Simulation summary

With r2SCAN, we obtain for Ti4Al5 [No. 139] a bare plasma frequency ωpl of 2.59 eV, a root mean square (RMS) electron velocity on the Fermi surface of 2.39 ×10⁵ m/s, a product of resistivity and mean free path of 19.3 ×10⁻¹⁶ Ω m², a minimum unscreened plasma frequency of 2.00 eV, a Drude plasma energy (maximum over directions) of 3.47 eV and a ρ × λ (best axis) of 11.5 ×10⁻¹⁶ Ω m².
With r2SCAN, we obtain for MnNi5Zn4 [No. 123] a bare plasma frequency ωpl of 5.48 eV, a root mean square (RMS) electron velocity on the Fermi surface of 6.18 ×10⁵ m/s, a product of resistivity and mean free path of 11.4 ×10⁻¹⁶ Ω m², a minimum unscreened plasma frequency of 5.14 eV, a Drude plasma energy (maximum over directions) of 5.64 eV and a ρ × λ (best axis) of 10.4 ×10⁻¹⁶ Ω m².
Calculations on Ag2AuZn6 [No. 15] with r2SCAN yield a bare plasma frequency ωpl of 7.29 eV, a root mean square (RMS) electron velocity on the Fermi surface of 11.0 ×10⁵ m/s, a product of resistivity and mean free path of 11.0 ×10⁻¹⁶ Ω m², a minimum unscreened plasma frequency of 6.64 eV, a Drude plasma energy (maximum over directions) of 7.91 eV and a ρ × λ (best axis) of 10.0 ×10⁻¹⁶ Ω m².
Calculations on Ca4ZrNb3N8 [No. 166] with r2SCAN yield a bare plasma frequency ωpl of 4.24 eV, a root mean square (RMS) electron velocity on the Fermi surface of 5.29 ×10⁵ m/s, a product of resistivity and mean free path of 15.2 ×10⁻¹⁶ Ω m², a minimum unscreened plasma frequency of 3.39 eV, a Drude plasma energy (maximum over directions) of 4.61 eV and a ρ × λ (best axis) of 13.0 ×10⁻¹⁶ Ω m².
With r2SCAN, we obtain for ScTi2Pt3 [No. 10] a bare plasma frequency ωpl of 2.84 eV, a root mean square (RMS) electron velocity on the Fermi surface of 2.99 ×10⁵ m/s, a product of resistivity and mean free path of 20.1 ×10⁻¹⁶ Ω m², a minimum unscreened plasma frequency of 2.03 eV, a Drude plasma energy (maximum over directions) of 3.33 eV and a ρ × λ (best axis) of 15.0 ×10⁻¹⁶ Ω m².
With r2SCAN, we obtain for ThMgSi2 [No. 141] a bare plasma frequency ωpl of 2.94 eV, a root mean square (RMS) electron velocity on the Fermi surface of 3.25 ×10⁵ m/s, a product of resistivity and mean free path of 21.0 ×10⁻¹⁶ Ω m², a minimum unscreened plasma frequency of 2.86 eV, a Drude plasma energy (maximum over directions) of 3.08 eV and a ρ × λ (best axis) of 20.1 ×10⁻¹⁶ Ω m².
Calculations on MoNi3Pt3 [No. 176] with r2SCAN yield a bare plasma frequency ωpl of 2.60 eV, a root mean square (RMS) electron velocity on the Fermi surface of 2.27 ×10⁵ m/s, a product of resistivity and mean free path of 18.3 ×10⁻¹⁶ Ω m², a minimum unscreened plasma frequency of 2.53 eV, a Drude plasma energy (maximum over directions) of 2.75 eV and a ρ × λ (best axis) of 17.0 ×10⁻¹⁶ Ω m².
With r2SCAN, we obtain for Fe2RhPd [No. 123] a bare plasma frequency ωpl of 6.15 eV, a root mean square (RMS) electron velocity on the Fermi surface of 5.06 ×10⁵ m/s, a product of resistivity and mean free path of 8.77 ×10⁻¹⁶ Ω m², a minimum unscreened plasma frequency of 5.86 eV, a Drude plasma energy (maximum over directions) of 6.68 eV and a ρ × λ (best axis) of 7.62 ×10⁻¹⁶ Ω m².
Calculations on Y6Fe2Sn [No. 71] with r2SCAN yield a bare plasma frequency ωpl of 1.47 eV, a root mean square (RMS) electron velocity on the Fermi surface of 1.70 ×10⁵ m/s, a product of resistivity and mean free path of 42.5 ×10⁻¹⁶ Ω m², a minimum unscreened plasma frequency of 1.17 eV, a Drude plasma energy (maximum over directions) of 1.62 eV and a ρ × λ (best axis) of 34.9 ×10⁻¹⁶ Ω m².
Calculations on YRu2SiC [No. 63] with r2SCAN yield a bare plasma frequency ωpl of 3.39 eV, a root mean square (RMS) electron velocity on the Fermi surface of 3.86 ×10⁵ m/s, a product of resistivity and mean free path of 17.6 ×10⁻¹⁶ Ω m², a minimum unscreened plasma frequency of 2.83 eV, a Drude plasma energy (maximum over directions) of 3.87 eV and a ρ × λ (best axis) of 13.6 ×10⁻¹⁶ Ω m².
With r2SCAN, we obtain for MgRhAu2 [No. 123] a bare plasma frequency ωpl of 5.38 eV, a root mean square (RMS) electron velocity on the Fermi surface of 5.83 ×10⁵ m/s, a product of resistivity and mean free path of 10.6 ×10⁻¹⁶ Ω m², a minimum unscreened plasma frequency of 5.35 eV, a Drude plasma energy (maximum over directions) of 5.44 eV and a ρ × λ (best axis) of 10.0 ×10⁻¹⁶ Ω m².
Calculations on Ba3Zn8Ga3 [No. 12] with r2SCAN yield a bare plasma frequency ωpl of 3.26 eV, a root mean square (RMS) electron velocity on the Fermi surface of 4.81 ×10⁵ m/s, a product of resistivity and mean free path of 24.6 ×10⁻¹⁶ Ω m², a minimum unscreened plasma frequency of 2.38 eV, a Drude plasma energy (maximum over directions) of 4.06 eV and a ρ × λ (best axis) of 15.9 ×10⁻¹⁶ Ω m².